DFT results

## orthorhombic ZrIBr2 [Ama2, orthorhombic]
r²SCAN+rVV10 results
I quadrupolar coupling constant C_Q (absolute value): 267 MHz
highest ν_NQR(I): 71.0 MHz

## tetragonal ordered Pd3In0.75Ga0.25 [P4/mmm, tetragonal]
r2SCAN meta-GGA results
avg. Bader vol. (Pd): 16.2 Å^3
avg. Bader vol. (In): 14.6 Å^3
avg. Bader vol. (Ga): 11.9 Å^3